Calculated properties

* clean Si(001)-(2×1) under +3.0% biaxial strain, reaction SiH2Cl2(g) → SiH2Cl* + Cl* (dissociative adsorption; the two halves go to facing atoms of two dimer rows) at whichever two nearby dimer atoms give the lowest path (bare Si and bare Si), 2.51 nm² surface cell: RPBE//r²SCAN+rVV10 (remark: r2SCAN+rVV10 missed its lab check on barriers; a bare dimer is flat rather than buckled in some state; a barrierless path may exist; on this stretched face a flat dimer may be lower) E<sub>rev</sub>‡, largest minimum-to-saddle rise 1.85 eV
* α-cristobalite SiO<sub>2</sub>(101) with 4.9 ≡Si-OH per nm² (one OH per surface Si bearing it), etch step (*O)3Si(OH) + HF(g) + NH3(g) → (*O)3SiF + H2O(g) + NH3(g) (HF replacing OH, with NH3 as the proton's relay), 1.63 nm² surface cell: ωB97M-V//r²SCAN+rVV10 with a CCSD(T) cluster correction (remark: r2SCAN+rVV10 missed its lab check on barriers; a higher saddle may lie on the way; the saddle covers only a later part of the step; the saddle covers only part of the step) reverse barrier from the adsorbed products 0.80 eV
* O vacancy near the interface of SiO<sub>2</sub> on polar 4H-SiC surfaces, 3.5 Å into the amorphous SiO2 from interface 1, the Si face, (0001), of 4H-SiC against SiO2, total charge 0, reaction: Si-Si + a free H atom → Si• + H-Si, or a bridge of H: LC-ωPBE (remark: one path at one site in one model; the products have a lower arrangement; not checked against measurements) reverse activation energy 2.15 eV
* Si dangling bond back-bonded to three O atoms near the interface of SiO<sub>2</sub> on Si<sub>0.75</sub>Ge<sub>0.25</sub>(001) strained to Si, 3.6 Å into the amorphous SiO2 from interface 2, total charge 0, reaction: Si• + H2O → Si-OH + H: HSE06 (remark: one path at one site in one model; the bonds that change differ from those named; the released atom ends up bonded, not free; not checked against measurements) reverse activation energy 1.97 eV